Simulation summary

monoclinic YClIBr [C2, no. 5]
functional: mBEEF
computed band gap: 3.96 eV

orthorhombic PdPtZr₂ [Cmmm, no. 65]
functional: HISS
computed band gap: 0.00 eV